Computed values

With HSE06 ΔSCF on r2SCAN+rVV10 geometries, we obtain for a surface Hf atom (bonded to 7 O, and to F of the adsorbate; 1.9 Å below the adsorbate-free surface's top heavy atom) beside intact adsorbed MoF6 on hydroxylated m-HfO₂(1̄11) with terminal and bridging OH coverages of 2.3 and 2.3 nm⁻² (coverage 0.76 × 10¹⁴ cm⁻²) (remark: its lab check passed, but had no case like this; partly dissociated, with a bond stretched by over 18%; less sure for a transition metal in a compound) a XPS chemical shift of Hf 4f7/2 from the substrate component of 0.45 eV.